Simulation summary

We ran r2SCAN on Ta5Mo4 (No. 164) and found that its permittivity at 633 nm (ε1) is -0.07 and its permittivity at 633 nm (ε2) is 22.
We ran r²SCAN+rVV10 shifted to the HSE06 gap on B18H16S2 (No. 14) and found that its refractive index at long wavelengths is 1.89, its electronic permittivity is 3.58, its refractive index at 589 nm is 1.94, its birefringence at long wavelengths is 0.160, its birefringence at 589 nm is 0.185 and its Abbe number is 29.